DFT results

With r2SCAN, we obtain for chalcopyrite CuAlTe₂ (+1.5% equibiaxial strain in (100)) a lowest q = 0 optical phonon frequency ν_opt (minus sign if imaginary) of 61.97 1/cm.